First-principles data

Compound & Space group & Functional & Result \\
\hline
SrAg2PbCl6 & R-3 & vdW-DF-cx & calculated direct band gap 3.366 eV \\
Cu3Ti2Ca & P4/mmm, tetragonal & LDA+SOC & average DOS within approximately ±0.2 eV of the Fermi level 1.257 states/eV per atom; highest spin moment of any atom 0.227 μB; largest single-atom μ_orb (magnitude) 0.002 μB \\